DFT results

r2SCAN on r2SCAN+rVV10 geometries predicts that a surface Co atom (bonded to 7 Si, and to Cl of the adsorbate; 0.5 Å below the adsorbate-free surface's top heavy atom) beside reacted HfCl4 (split into Cl3Hf (on Co and Si) and Cl (on Co and Si)) on clean CoSi2(111) surface with Si–Co–Si trilayer termination (surface coverage 0.91 nm⁻²) (remark: other products may be lower) has an atoms-in-molecules (AIM) charge on Co in the ground state of -0.77 e and a final-state partial charge on Co from Bader analysis, including the charge of the core hole of -0.52 e.
r²SCAN predicts that an O atom (neighbours Ga at 1.86 Å (which has 4 O), Ga at 1.90 Å (4 O), In at 2.18 Å (5 O); 2.46 Å from the defect) at an O vacancy (charge 0; the missing O was bonded to 3 In; nearest metals In at 1.6 Å, In at 2.0 Å, In at 2.2 Å, Ga at 3.0 Å and Zn at 3.2 Å) in non-crystalline In–Ga–Zn oxide with [In]:[Ga]:[Zn] = 4:2:3 (remark: such values missed their lab check; a learned potential made the glass) has an oxygen-17 quadrupolar coupling C_Q of 4.42 MHz and an EFG asymmetry parameter η of 0.41.
r²SCAN gives an O vacancy in a stack of amorphous HfO2 between TaN(001) electrodes with 4.8 more O per nm² (7.9 Å from the electrode's outer plane at interface 1, in the amorphous HfO2, at a site bonded to 4 Hf, 8.0×10¹³ per cm²) (remark: one site in one model; only metastable here) an equilibrium defect charge state at the electrode's Fermi level of 0.00 e, a Bader electrons gained by the electrode from the defect of -0.01 and a shortest Hf–Hf interatomic distance across the vacancy of 3.17 Å.
RPBE gives C40 NbSi2 (P6422) a percentage deviation of the relaxed volume from the rev-vdW-DF2 result of 1.6 %.
r2SCAN+rVV10 gives a C atom (bonded to H, 2 C and Mg; one of 5 alike) of intact adsorbed MgCp2 on hydroxylated (-111) face of monoclinic-phase HfO2 bearing 2.3 terminal and 2.3 bridging OH groups per square nanometer (surface coverage 0.76 nm⁻²) (remark: partly dissociated, with a bond stretched by over 18%) a C-H bond distance of 1.08 Å, a C-C bond length (min) of 1.40 Å, a maximum C–C bond length of 1.44 Å, a C-Mg bond distance of 2.34 Å and a Δz above the uppermost heavy atom of the adsorbate-free surface of 2.0 Å.
PBE0-D3(BJ)//ωB97X-D3(BJ) predicts that the gas-phase electron-impact dissociative ionization C2F5CH2OH + e⁻ → H⁺ + CF3CF2CHOH + 2e⁻ (parent molecule: 2,2,3,3,3-pentafluoro-1-propanol) has a thermodynamic energy threshold E_thr at 0 K of 17.46 eV.
r2SCAN+rVV10 predicts that one H2O molecule in hydrogen-free a-SiOC containing 9 at.% carbon (Si42C10O64 cell) (saddle point at a single cell's diffusion bottleneck, whose center is 2.4 Å from the closest atom of the guest-free glass, closest contact d(H–O) = 1.98 Å) (remark: the glass is a bond-switching model; for the intact gas, which may also react with the glass; the gas only turns or shifts at the saddle; the top is approximate, as no saddle converged) has a QTAIM charge of the molecule of -0.01 e, a maximum intramolecular bond length d_max of 0.965 Å, a max. atomic displ. (host atoms) of 0.21 Å and a strain energy E_strain of the host glass of 0.10 eV.
binary-encounter-Bethe (BEB) theory on Hartree-Fock orbitals with an ωB97M-V threshold predicts that gaseous BCl(PH3) (name: chloro(phosphine)boron) (remark: not checked against measurements; a ground state's spin is unsure) has an electron-impact total ionization cross section (TICS) at 10 eV of 0.184 Å², an electron-impact total ionization cross section (TICS) at 12 eV of 0.721 Å², an electron-impact total ionization cross section (TICS) at 15 eV of 1.88 Å², an electron-impact total ionization cross section (TICS) at 20 eV of 4.43 Å², an electron-impact total ionization cross section (TICS) at 30 eV of 7.66 Å² and an electron-impact total ionization cross section (TICS) at 50 eV of 9.88 Å².
GGA-PBEsol gives atomic S_ads on the (111) face of metallic silver (Ag) (Fm-3m) (hcp-bound S at the A step (2 Ag_edge, 1 Ag_terrace), unreconstructed (557) vicinal with 14.1 Å wide terraces, step coverage 1 S per 8.6 Å) a height h above the ideal (unrelaxed) step edge of 1.64 Å, a lateral position relative to the bulk-terminated step edge (lower-terrace side positive) of -0.75 Å and a d_min(S-Ag) of 2.39 Å.
LC-ωPBE-D3(BJ)/SMD//B3LYP-D4 predicts that the gallium silicate model compound Si(OH)3-OGa(OH)2(H2O) undergoing Si–O cleavage by H3PO4 in aqueous medium (associative attack at 1 molar etchant, with 3 more water molecules included explicitly) (remark: this method missed its lab check; the metal has fewer neighbors than in many solids, so may react far more easily than its film; the metal may hold too few waters; forms with a further bridge, which can be much lower, were left out) has a Gibbs free energy of activation ΔG‡ at 25 °C for the greatest climb from the reactants or any previously reached minimum of 55.9 kJ mol⁻¹ and a log10 of the pseudo-first-order Eyring rate constant per bond in s⁻¹ at 25 °C and 1 mol/L etchant of 3.0.
PBE0-D3(BJ) gives gaseous Sb(NEtMe)3 a dipole moment μ of 0.26 D, an energy of the highest occupied molecular orbital of -5.73 eV, a theoretical ε_LUMO − ε_HOMO of 5.43 eV, a ZPVE of 868.6 kJ mol⁻¹, a S° at T = 298 K of 590 J/(mol K) and a calculated harmonic wavenumber of the strongest IR absorption band of 1015 1/cm.
r²SCAN predicts that a Ga atom (bonded to 4 O; 2.69 Å from the defect) at interstitial H (charge +1; as a hydroxyl; nearest metals Zn at 2.3 Å, Zn at 2.4 Å, Zn at 2.5 Å, In at 2.5 Å and In at 2.7 Å) in amorphous InGaZnO4 (remark: not checked against measurements; a learned potential made the glass; without the cell's charged background, about 0.2 eV higher per unit of positive charge; with the core hole its sign may differ) has a ΔEB(Ga 1s, initial state) with respect to the pristine-film Ga average of 0.05 eV and a defect-induced initial-state shift in the Ga 1s binding energy of the same atom of 0.06 eV.
RPBE//rev-vdW-DF2 gives the surface reaction CH3CHOH_ads → CH2CHOH_ads + H_ads on single-crystal Co(0001) an activation barrier relative to the adsorbed reactant of 0.53 eV.
rev-vdW-DF2 predicts that dissociation of adsorbed CH3CHCH into CH3CHC* and H* on Al-terminated Al3Ti(110) (remark: this method missed its lab check) has an activation barrier relative to the adsorbed reactant of 0.40 eV.
r2SCAN-D4/SMD//B3LYP-D4 with no outer waters gives the aqueous equilibrium [Fe(H2O)6]³⁺ + C2H3N4⁻ ⇌ [Fe(C2H4N4)(OH)(H2O)4]²⁺ + H2O (ligand, in any protonation state: 3-amino-1,2,4-triazole) (remark: the same calculation in ωB97M-V/SMD missed its lab check; the method's mean absolute error on like measurements is 8.8 log units) a log10 of the complex formation constant at 25 °C of 30.5.
r2SCAN+rVV10 gives one NH3 molecule in densified amorphous SiO2 (at one cell's bottleneck, in a ring of 8 Si and 8 O atoms, centred 1.9 Å from the nearest atom of the undisturbed glass, closest contact H to O 1.99 Å, at the transition state) (remark: the glass is a bond-switching model) a rigid-host harmonic ω_max of the guest of 3630 1/cm, a 2nd highest harmonic eigenfrequency of the guest with the glass immobilised of 3590 1/cm, a guest harm. vib. freq. (3rd highest, glass fixed) of 3440 1/cm, a 4th highest harmonic frequency of the guest (host atoms fixed) of 1660 1/cm, a 5th highest harmonic frequency of the guest (host atoms fixed) of 1620 1/cm and a 6th highest harmonic frequency of the guest (host atoms fixed) of 1140 1/cm.
ωB97M-V//ωB97X-D3(BJ) predicts that the reaction TiCl(OH)3(g) + e⁻ → TiCl(OH)2(g) + OH⁻(g) (remark: not checked against measurements) has a thermodynamic energy threshold E_thr at 0 K of 2.57 eV.
ωB97X-D3(BJ) predicts that the gas-phase silylation Ta((CH3)3CN)(N(CH3)2)3 + Si2H6 → Ta((CH3)3CN)(N(CH3)2)2(SiH3) + SiH3N(CH3)2 has a R_Ta–N (reacting bond in reactant 1) of 2.00 Å, a Mayer's bond order for the reacting tantalum-nitrogen bond in the first-listed reactant of 1.06, a Hirshfeld atomic charge on tantalum in reactant 1 of 0.67 e, a reactive silicon–silicon bond length in the second reactant of 2.33 Å, a second-reactant Si–Si Mayer bond order for the bond that reacts of 0.95 and a second reactant's Hirshfeld charge on the reaction-site silicon atom of 0.2 e.
rev-vdW-DF2//r2SCAN+rVV10 gives CO on GaN(0001) with the top Ga atoms 75% NH2- and 25% NH3-covered (molecular adsorbate, areal density 0.95 nm⁻²) (remark: not checked against measurements; the slab has an unscreened polarization field) a ΔE_ads (negative means binding) of -0.11 eV.
HSE06-D3(BJ)//r2SCAN+rVV10 gives the reaction NH3(g) → NH2* + H* (dissociative adsorption) at neighbouring atoms of two dimers in one row (bare Ge and bare Ge) on 2×1-reconstructed clean Si(001) (slab model with a 2.36 nm² lateral cell) (remark: not checked against measurements; the adsorbed state is at another site) an E_ads before reaction (negative = bound) of -1.67 eV.
PBEsol ΔSCF on r2SCAN+rVV10 geometries predicts that a Cl atom (bonded to Mo, and to Ni of the surface) of intact adsorbed MoCl5 on clean (010) face of orthorhombic NiSi (Pnma, shortest axis b) (surface coverage 0.89 nm⁻²) (remark: its lab check passed, but had no case like this; the thin slab distorts; the surface is metastable, as it has a lower form; partly dissociated, with a bond stretched by over 18%; at best metastable, as a reacted form is lower) has a Cl 2p3/2 core-electron binding energy (CEBE) from EF on a scale anchored to one measured line of 198.45 eV.
optB88-vdW//r2SCAN+rVV10 predicts that the reaction MoO2Cl2 → MoOCl2* + O* at a full inhibitor layer of 3-hexyne (bound by hexyne → C6H9* + ½ H2; 3.3 per nm²) on pristine Mo(110) (1.54 nm² of surface per supercell) (remark: not checked against measurements; from a constrained structure, not a true saddle; the top may be a constrained point on the way into the layer) has a ΔETS (vs. separated reactants) of 0.31 eV and an ETS(inhibited) − ETS(uninhibited), each at its best site of 4.94 eV.
r2SCAN+rVV10 gives antipolar Pbca-Hf0.5Zr0.5O2 with 6.25% of the host cations replaced by lanthanum and 1.56% of the oxygen sites left vacant to compensate (coherent with the (111) plane of the polar phase at -1% biaxial strain, in its own most stable orientation, one SQS supercell (Hf15Zr15La2O63)) a volume per cation of 33.54 Å3 and an average in-plane stress (positive = tensile, negative = compressive) of -3.9 GPa.
r2SCAN+rVV10//rev-vdW-DF2 predicts that AlHBr2 on Al/Sc-terminated Al3Sc(111) (remark: the same calculation in rev-vdW-DF2 missed its lab check; some starts fell apart, so it may be short-lived) has a binding energy to the surface (negative if bound) of -1.99 eV and a ΔEf (vs. Al(s), HBr(g), H2(g)) of -3.66 eV.
harmonic transition-state theory on RPBE//rev-vdW-DF2 gives CH2NH2* → CH2* + NH2* on Si-terminated tetragonal WSi2(112) a log10 of the forward rate constant in s⁻¹ at 200 °C of 2.2, a log10 of the forward rate constant in s⁻¹ at 300 °C of 4.1 and a log10 of the forward rate constant in s⁻¹ at 400 °C of 5.4.
r²SCAN predicts that the extrinsic stacking fault on (0001) in ZnO (P63mc) (remark: not checked against measurements) has a fault energy per unit area of 103 mJ/m² and an unrelaxed fault energy of 104 mJ/m².
r2SCAN+rVV10 with HSE06 band edges gives a Sn(W) center in 2H-tungsten(IV) sulfide (P63/mmc) a (-/2-) defect level above the top of the valence band of 1.06 eV and a (-/2-) defect level below the bottom of the conduction band of 0.52 eV.
r2SCAN on r2SCAN+rVV10 geometries gives a free-standing (001) film of 6 cation layers cut from monoclinic (P21/c) Hf0.5Zr0.5O2 (Hf and Zr in alternate planes, with 1 × (O replaced by 2 Cl) on each face per 27 Å² cell) (remark: not checked against measurements) a surface energy per unit area (mean of both faces, relative to the crystal and free HCl and H2O at 0 K) of 0.72 J/m^2, a relative energy ΔE with the bulk m-phase (P21/c) and isolated HCl and H2O at 0 K as reference states of 199.3 meV per cation, a bulk energy of the parent phase with respect to monoclinic P21/c bulk of 0.3 meV per cation, a total-energy change per oxygen atom of the bare film replaced by 2 Cl, with uptake of HCl and release of H2O (exothermic if negative) of -1.578 eV and a magnitude of the vacuum potential step across the slab of 0.41 eV.
DD-RSH-CAM predicts that a Zn(Si) center in hafnium(IV) silicate (HfSiO4) (I41/amd) has an emission FWHM at room temperature for electron capture in charge state -1 of 0.76 eV.
PBE0-D3(BJ) gives gaseous [In(vinyl)Cl2]2 a dipole moment μ of 0.92 D, an energy of the highest occupied molecular orbital of -8.45 eV, a theoretical ε_LUMO − ε_HOMO of 6.82 eV, a ZPVE of 232.6 kJ mol⁻¹, a S° at T = 298 K of 573 J/(mol K) and a calculated harmonic wavenumber of the strongest IR absorption band of 239 1/cm.
B2GP-PLYP-D3(BJ)//ωB97X-D3(BJ) gives the gas-phase dissociative electron attachment e⁻ + Ti(OEt) → Ti⁻ + OEt (remark: not checked against measurements; a ground state's spin is unsure; a structure keeps a stray imaginary mode) a thermodynamic energy threshold E_thr at 0 K of 3.95 eV.
B2GP-PLYP-D3(BJ)//ωB97X-D3(BJ) predicts that the gas-phase dissociative ionization e⁻ + SiMe(NHMe) → SiMe⁺ + NHMe + 2 e⁻ (remark: not checked against measurements) has a thermodynamic energy threshold E_thr at 0 K of 11.23 eV.